DFT results

* nickel niobate in P-1, no. 2: r2SCAN+U formation enthalpy -2.6 eV atom⁻¹
* Ag2TiO3 in C2/c: DFT-HSE06 calculated VBM–CBM gap 2.6 eV
* PrIr3B2 in P6/mmm, no. 191: DFT-PBEsol crystallographic density Dx 15.07 g/cc, E_compound − E_competing phases 16 meV atom⁻¹, density of states at the Fermi level 0.42 per eV per atom
* Ag2SiS3 in P21/c, no. 14: r2SCAN+rVV10 crystallographic density Dx 4.49 g/cc, E_compound − E_competing phases 7 meV atom⁻¹, cohesive energy Ec 3.85 eV atom⁻¹ [experimental value: density 4.3988 g/cm³ (monoclinic, calculated from X-ray cell)]
* BiCd2SbO6 in P21, no. 4: DFT-HSE06 calculated VBM–CBM gap 3.0 eV
* K3Bi2I6Br3 in P21/c: DFT-HSE06 calculated direct gap Eg^dir 3.21 eV
* Sn8Ge15ReO48(010) in P1, no. 1: DFT-r2SCAN γ_surf 0.9 J m⁻²
* Sr2P2Se6 in P21/c, no. 14: a search for surface states (r2SCAN+rVV10) (remark: may differ on a face or cut of like energy) calculated energy depth to which empty surface states extend into the bandgap 0.05 eV, calculated intrusion of filled surface bands into the bulk gap 0.09 eV, calculated portion of the bandgap spanned by surface states 0.14 eV
* B2 TiOs in Pm-3m, (110) surface: RPA, on RPBE's structures CO adsorption energy E_ads calculated within the random-phase approximation (RPA) -2.11 eV
* TiV2O7 in Pa-3, no. 205, W-for-vanadium substitution: the study of a defect (r2SCAN, against HSE06's band edges, with one trapped carrier's self-interaction removed) ΔHf of the defect at EF = E_VBM + Eg/2 in its most favorable growth limit -0.57 eV
* AgGaTeS in Cc, (20-1) surface: r2SCAN+rVV10 γ_surf 0.5 J m⁻²
* AgCuCdSiTe4 in I-4, no. 82: the study of doping limits (r2SCAN, against HSE06's band edges) EF − EV at the p-type doping limit -0.01 eV, EC − EF at the n-type doping limit 0.981 eV
* CeCo2As2 in I4/mmm: DFT-r2SCAN formation enthalpy -0.7 eV atom⁻¹
* CdZn11W12O48 in C2, no. 5: r2SCANh formation enthalpy -2.1 eV atom⁻¹
* ordered Hf0.8Ti0.2N in R-3m, no. 166: DFT-r2SCAN bulk modulus B 278 GPa
* TaCuGa2 in P4/mmm, no. 123: DFT-r2SCAN shear modulus of elasticity 85 GPa, tensile modulus 217 GPa
* Ba4CaZr5O15 in P4/mmm: DFT-HSE06 calculated band gap with SOC 4.63 eV
* Zn2GeSiN4 in P21, no. 4: DFT-HSE06 calculated VBM–CBM gap 4.2 eV
* LiCaSb in P4/nmm, no. 129: r2SCAN+rVV10 net magnetization 0.0 μB per atom
* Ag2HgSnTeS3 in Cm, (001) surface: r2SCAN+rVV10 (remark: may be polar) γ_surf 0.8 J m⁻²
* Cu2In2Te3S in C2, no. 5, Ni in an interstitial position: the study of a defect (r2SCAN+rVV10, against HSE06's band edges) ΔHf of the defect at EF = E_VBM + Eg/2 in its most favorable growth limit 1.52 eV, interstitial formation energy at mid-gap (elemental reference) 1.41 eV
* Bi8In4Nb3TcO28 in P1, no. 1: DFT-r2SCAN calculated VBM–CBM gap 1.0 eV
* Ba4Mn3O10 in Cmce, no. 64: DFT-r2SCAN shear modulus of elasticity 57 GPa, tensile modulus 146 GPa
* Bi2Os2O7 in Fd-3m: DFT-r2SCAN bulk modulus B 198 GPa
* PdAl2(111) in Fm-3m, no. 225: DFT-r2SCAN γ_surf 1.2 J m⁻²
* Ba2Mg6Si3 in P-62m, no. 189: DFT-r2SCAN shear modulus of elasticity 32 GPa, tensile modulus 78 GPa
* Bi6UO12 in R-3, no. 148: HSE06 with spin-orbit coupling where it matters, at 300 K electron density-of-states effective mass (HSE06) 21.55 m0
* SbB3O6 in C2, gap: HSE06: the Bethe-Salpeter equation (on r2SCAN's bands) BSE binding energy of the lowest singlet exciton 1.135 eV, first bright exciton energy above S1 0.000 meV, splitting between the lowest singlet and the first non-dark singlet 0.000 meV, total oscillator strength of the lowest bright exciton 2.78 per nm³, oscillator strength f of the lowest-energy bright exciton, maximized over light polarization 8.3 per nm³, exciton singlet–triplet splitting 1215.3 meV
* Nb3Te2 in C2/m: r2SCAN+rVV10 surface energy weighted by Wulff facet area fractions 0.67 J m⁻², surface area fraction of the dominant form on the equilibrium crystal shape 46 %, ECS flatness 1.4, equilibrium crystal shape (ECS) elongation 1.91, degree of sphericity of the equilibrium crystal habit 0.80, nanoparticle formation energy (size 5 nm) -0.198 eV atom⁻¹
* Ag2ZnSiTe4 in I-4: r2SCAN+rVV10 shear modulus of elasticity 17 GPa, tensile modulus 46 GPa
* ZrNb2C2 in P-3m1, no. 164: DFT-r2SCAN net magnetization 0.0 μB per atom
* TaSn2 in Fddd, no. 70: DFT (LDA) shear modulus of elasticity 58 GPa, tensile modulus 149 GPa